Calculated properties

Q: What does HSE give for C13H10ClNO in No. 2?
A: The calculated Eg^dir is 4.06 eV and the calculated band gap with SOC is 4.02 eV.

Q: What does HSE give for KGaP2O7 in No. 14?
A: The calculated Eg^dir is 6.81 eV and the calculated band gap with SOC is 6.69 eV.

Task: estimate the HSE result for Mn3GeCl8 in R-3m.
Answer: calculated Eg^dir 4.48 eV

Task: estimate the r²SCAN+rVV10 result for K4(Se2)(SeH)2 in No. 12.
Answer: calculated Eg^dir 1.90 eV

Q: What does r²SCAN+rVV10 give for TcHBrCl6 in No. 1?
A: The calculated Eg^dir is 1.61 eV.

Task: estimate the HSE result for CaCrP2O7 in No. 2.
Answer: calculated Eg^dir 4.51 eV

Task: estimate the HSE result for Ni(SeO3)2 in No. 14.
Answer: calculated Eg^dir 2.54 eV and calculated band gap with SOC 2.33 eV

Task: estimate the HSE result for AgTe (silver telluride) in No. 62.
Answer: calculated Eg^dir 0.86 eV, calculated band gap with SOC 0.74 eV and calculated min. direct gap (incl. SOC) 0.74 eV
When it is measured, the band gap is 0.73 eV (orthorhombic).

Q: What does HSE give for La2Co2O7 (lanthanum cobalt oxide) in No. 82?
A: The calculated Eg^dir is 0.75 eV.

Q: What does HSE give for Cs5RbH6 (cesium rubidium hydride) in No. 12?
A: The calculated Eg^dir is 3.28 eV and the calculated band gap with SOC is 3.28 eV.

Q: What does HSE give for MoO2 (molybdenum oxide) in No. 225?
A: The calculated Eg^dir is 3.59 eV.

Task: estimate the HSE result for C11H12Cl2 in P-1.
Answer: calculated Eg^dir 6.04 eV and calculated band gap with SOC 6.01 eV

Task: estimate the HSE result for LaPr2N3 in Immm (remark: 4f levels left out).
Answer: calculated Eg^dir 0.67 eV

Task: estimate the HSE result for Sr8MgMn6O20 (strontium magnesium manganese oxide) in No. 1.
Answer: calculated Eg^dir 2.84 eV

Q: What does HSE give for Cu(SO2)2(PF6)2 in No. 43?
A: The calculated Eg^dir is 4.58 eV.

Task: estimate the HSE result for FrLi3Cl4 (francium lithium chloride) in No. 63.
Answer: calculated Eg^dir 6.55 eV, calculated band gap with SOC 6.49 eV and calculated min. direct gap (incl. SOC) 6.49 eV

Q: What does HSE give for C2H6N6O2 in No. 9?
A: The calculated Eg^dir is 4.13 eV and the calculated band gap with SOC is 4.09 eV.

Q: What does HSE give for LiCSO3F3 in No. 14?
A: The calculated Eg^dir is 8.66 eV and the calculated band gap with SOC is 8.66 eV.

Task: estimate the HSE result for RbPSe6 in Pca21.
Answer: calculated Eg^dir 2.71 eV and calculated band gap with SOC 2.63 eV

Task: estimate the HSE result for Ac2ZnTiO6 (actinium zinc titanium oxide) in No. 99.
Answer: calculated Eg^dir 4.47 eV, calculated band gap with SOC 3.60 eV and calculated min. direct gap (incl. SOC) 4.47 eV

Q: What does r²SCAN+rVV10 give for NpCl6 (neptunium chloride) in No. 148?
A: The calculated Eg^dir is 1.92 eV and the calculated band gap with SOC is 1.72 eV.

Q: What does r²SCAN+rVV10 give for Li2(N2H4)(BH4)2 in No. 19?
A: The calculated Eg^dir is 6.63 eV.

Task: estimate the HSE result for C10H7N5O2 in No. 9.
Answer: calculated Eg^dir 2.40 eV and calculated band gap with SOC 2.38 eV

Task: estimate the r²SCAN+U+rVV10 result for FeAuBr3Cl in No. 1.
Answer: calculated Eg^dir 1.32 eV and calculated band gap with SOC 1.17 eV